DFT results

formula; system; method; remark; E(+2/+1) − EV, with EV of GaAs [eV]; E(0/-1) − EV, with EV of GaAs [eV]; E(-1/-2) − EV, with EV of GaAs [eV]
a regular As-As bond with added O near the interface of Al2O3 on As-terminated GaAs(001); 1.0 Å into the GaAs from interface 1, the upper As-terminated (001) face of GaAs against Al2O3; TASK; "one site in one model; a metastable level in HSE06; the passivant doesn't stay bonded at the defect; the defect moves or rebonds away from this site; includes a wider rearrangement of the stack; the same calculation in HSE06 missed its lab check"; 0.58; 1.10; 0.15